DFT results

Pt in Fm-3m, neutral N interstitial, 27-atom cell
functional: PBEsol
remark: doubtful
density of states N(E) averaged over approximately E_F ± 0.4 eV: 1.335 states/eV per atom

MoNb₂Se₈W in Pmm2, Cl at the Se position (site 2 of 4), 1 in 16
functional: GFN1-xTB (tight binding)
remark: doubtful: it relaxed to a cell whose proportions differ from the given one's by over 8%
density of states N(E) averaged over approximately E_F ± 0.4 eV: 0.490 states/eV per atom

N₈Nb₇Ti in Pmm2, Ta at the Nb position (site 5 of 5), 14.3% Ta
functional: r²SCAN
density of states N(E) averaged over approximately E_F ± 0.4 eV: 0.262 states/eV per atom

CoAs in Pnma
functional: r²SCAN+rVV10
density of states N(E) averaged over approximately E_F ± 0.4 eV: 0.440 states/eV per atom
largest local spin magnetic moment μ_spin: 0.372 μ_B

NiSi₄Ta₃ in Pm, As at the Si position (next to 2 Ni, 3 Si and 4 Ta), 25% As
functional: PBE
density of states N(E) averaged over approximately E_F ± 0.4 eV: 0.483 states/eV per atom

Co₄Fe₆NiPd in I4/mmm
functional: PW91
density of states N(E) averaged over approximately E_F ± 0.4 eV: 0.779 states/eV per atom
spin polarization near the Fermi level: -60.06 %
largest local spin magnetic moment μ_spin: 2.917 μ_B

CHf₂N₃Zr₂ in R3̄m, neutral missing Zr atom, 32-atom cell
functional: SCAN
density of states N(E) averaged over approximately E_F ± 0.4 eV: 0.230 states/eV per atom

CRuTiV in P3̄m1, Ir at the Ru position, 25% Ir
functional: PBEsol
density of states N(E) averaged over approximately E_F ± 0.4 eV: 0.685 states/eV per atom

Pt3Zn3Ge2 in Pm
functional: PBEsol
density of states N(E) averaged over approximately E_F ± 0.4 eV: 0.328 states/eV per atom

Hf5ZrN6 in C2/m, neutral Zr-on-Hf antisite (site 1 of 3), 36-atom cell
functional: PBE
density of states N(E) averaged over approximately E_F ± 0.4 eV: 0.288 states/eV per atom

copper aluminum ditelluride in R3̄m, neutral Al-on-Te antisite defect, 28-atom cell
functional: PBE+D3
density of states N(E) averaged over approximately E_F ± 0.4 eV: 0.331 states/eV per atom

cubic Laves phase Fe₂Hf
functional: LDA
density of states N(E) averaged over approximately E_F ± 0.4 eV: 1.037 states/eV per atom
spin polarization near the Fermi level: -9.01 %
largest local spin magnetic moment μ_spin: 1.657 μ_B

Al₉Nb₂Ta in Immm
functional: r²SCAN
density of states N(E) averaged over approximately E_F ± 0.4 eV: 0.158 states/eV per atom

Al₄C₅HfZr in R3m, B at the C position (site 4 of 5), 1 in 15
functional: r²SCAN
density of states N(E) averaged over approximately E_F ± 0.4 eV: 0.196 states/eV per atom

YBa2Cu3O7 in Pmmm
functional: r²SCAN
density of states N(E) averaged over approximately E_F ± 0.4 eV: 0.246 states/eV per atom

chromium gallium carbide MAX phase
functional: PBEsol
density of states N(E) averaged over approximately E_F ± 0.4 eV: 0.903 states/eV per atom

MoS₄Te₄W₃ in Pm, neutral missing S atom (site 4 of 4), 24-atom cell
functional: PBE+D3(BJ)
density of states N(E) averaged over approximately E_F ± 0.4 eV: 0.376 states/eV per atom

C₇Si₅ in Cm
functional: LDA
density of states N(E) averaged over approximately E_F ± 0.4 eV: 0.096 states/eV per atom

NbSSe₃W in P3m1
functional: PBE
remark: doubtful
density of states N(E) averaged over approximately E_F ± 0.4 eV: 0.408 states/eV per atom

magnesium tin nitride in P6̄m2, O at the N position (next to 3 Mg and 2 Sn), 1 in 16
functional: PBEsol
density of states N(E) averaged over approximately E_F ± 0.4 eV: 0.047 states/eV per atom

Ag₂AlMg in Fm3̄m, Au at the Ag position, 1 in 16
functional: PBE
density of states N(E) averaged over approximately E_F ± 0.4 eV: 0.241 states/eV per atom

TaNbS8 in P422
functional: PBEsol
remark: doubtful
density of states N(E) averaged over approximately E_F ± 0.4 eV: 0.237 states/eV per atom

LiMg₁₄Zr in Amm2
functional: r²SCAN
density of states N(E) averaged over approximately E_F ± 0.4 eV: 0.451 states/eV per atom

ZnSiSb2 in P3m1, Ga substituting for Si, 11.1% Ga
functional: LDA
density of states N(E) averaged over approximately E_F ± 0.4 eV: 0.245 states/eV per atom

Ta6AuAg in Pm-3, Cu substituting for Ag, 1 in 4
functional: PBEsol
remark: doubtful
density of states N(E) averaged over approximately E_F ± 0.4 eV: 1.061 states/eV per atom

PtNiGe in Pmmn, Cu substituting for Ni, 12.5% Cu
functional: LDA
density of states N(E) averaged over approximately E_F ± 0.4 eV: 0.455 states/eV per atom

C₂Hf₅N₃ in C2/m, P at the N position (site 2 of 2), 1 in 9
functional: PBEsol
density of states N(E) averaged over approximately E_F ± 0.4 eV: 0.243 states/eV per atom

NbW2CrP2 in P4mm
functional: r²SCAN
density of states N(E) averaged over approximately E_F ± 0.4 eV: 0.480 states/eV per atom

IrLaSi₃ in I4mm, Ag at the Ir position, 1 in 5
functional: r²SCAN
density of states N(E) averaged over approximately E_F ± 0.4 eV: 0.308 states/eV per atom

rutile tungsten dioxide in P4₂/mnm, N at the O position, 12.5% N
functional: PBE
density of states N(E) averaged over approximately E_F ± 0.4 eV: 0.343 states/eV per atom

rock-salt TiN in Fm-3m, neutral Ti vacancy, 32-atom cell
functional: WC
remark: doubtful: the k-mesh, or the interpolation on it, may be too coarse
density of states N(E) averaged over approximately E_F ± 0.4 eV: 0.421 states/eV per atom

ZrTiN2 in P3m1
functional: PBEsol
density of states N(E) averaged over approximately E_F ± 0.4 eV: 0.303 states/eV per atom